Computed values

At the r2SCAN+rVV10 level, Na2BaU2S7 (I4/mmm) shows an electron effective mass of 7.60 m0.

According to r²SCAN, Li6BiSb (R-3m) has an electron effective mass of 0.35 m0.